DFT results

In3PS3 in Pmn21, evaluated at temperature T = 300 K | r2SCAN+rVV10 | κL along a 6.0 W/mK | LTC along the b-axis 1.6 W/mK | κ_lat (c axis) 2.5 W/mK
orthorhombic cesium dihydrogen arsenate, evaluated at temperature T = 300 K | r2SCAN | median speed of the phonons responsible for heat conduction along the hardest heat-flow direction 1.2 km/s | τ_median of heat carriers along the axis of smallest κ 2.6 ps
γ-Sr2GeSe4, electron carriers | HSE06+SOC | Seebeck coefficient S at T = 900 K and doping concentration 1e+18 cm⁻³ -536 μV K⁻¹ | Seebeck coefficient S at T = 900 K and doping concentration 1e+19 cm⁻³ -339 μV K⁻¹ | Seebeck coefficient S at T = 900 K and doping concentration 1e+20 cm⁻³ -158 μV K⁻¹ | Seebeck coefficient S at T = 900 K and doping concentration 1e+21 cm⁻³ -40 μV K⁻¹
Ca3LaP3 in P213, evaluated at temperature T = 300 K | r2SCAN | κL 2.1 W/mK | isotopically pure lattice thermal conductivity 2.1 W/mK | lattice contribution to the thermal conductivity with 100 nm grains 1.7 W/mK | lattice thermal diffusivity 1.3 mm²/s | isochoric volumetric heat capacity 1.56 MJ/(m³ K) | mode-heat-capacity-weighted average anharmonic linewidth as a percentage of frequency 1.6